Simulation summary

gaseous MoCl3(OiPr)⁻, quartet, anion of: trichloro(isopropoxo)molybdenum | ωB97X-D3(BJ) | largest Cl–Mo–O bond angle: 124 degrees